Crystal, Space group, System, Theory, Surface energy per unit area [J/m2]
(010) RhPtGe2 surface, Pmn2_1, film 11.1 angstroms in thickness, r2SCAN, 2.0